Calculated properties

At the r²SCAN level, PaCsH2F8 (P-3) shows an enthalpy of formation of -3.1 eV/atom.
According to r2SCAN+rVV10, C15H14N2OS (P-1) has an enthalpy of formation of -0.1 eV/atom.
At the r²SCAN level, Pd9Ti2Sb (P4/mmm) shows an enthalpy of formation of -0.6 eV/atom.
At the r2SCAN+U level, MnPb2Rb3F9 (P-3m1) shows an enthalpy of formation of -2.8 eV/atom.
At the r²SCAN level, RbK3Ru2O8 (P-3m1) shows an enthalpy of formation of -1.4 eV/atom.
At the r²SCAN level, Co5Fe11 (P4/mmm) shows an enthalpy of formation of -0.2 eV/atom.
At the r²SCAN level, Au5Ca (F-43m) shows an enthalpy of formation of -0.4 eV/atom.
At the r²SCAN level, Ta2VRu (Fm-3m) shows an enthalpy of formation of -0.3 eV/atom.
At the r2SCAN+rVV10 level, Sc2LiTe3 (Immm) shows an enthalpy of formation of -1.4 eV/atom.
At the r²SCAN level, Cm2H4Te (R-3m) shows an enthalpy of formation of -0.9 eV/atom.
At the r²SCAN level, Sc4Ir3Ag (P4/mmm) shows an enthalpy of formation of -0.9 eV/atom.
At the r2SCAN+rVV10 level, TlSi3As3 (Pbam) shows an enthalpy of formation of -0.1 eV/atom.
According to r²SCAN, In4Au3Ba (P4/mmm) has an enthalpy of formation of -0.5 eV/atom.
At the r²SCAN level, Mo3Ta (Imma) shows an enthalpy of formation of -0.1 eV/atom.
According to r²SCAN, Y3CBi (Cmcm) has an enthalpy of formation of -0.7 eV/atom.
At the r²SCAN level, Zr2SeS2 (C2/m) shows an enthalpy of formation of -1.8 eV/atom.